Task: estimate the r2SCAN result for the (001) surface of ZrCo4P2 [P42/mnm] (7.0 Å film) (remark: doubtful).
Answer: work function 4.3 eV

Q: What does TASK give for the (110) surface of PdCuZnAl [P4mm] (10.7 Å film)?
A: The work function is 4.5 eV.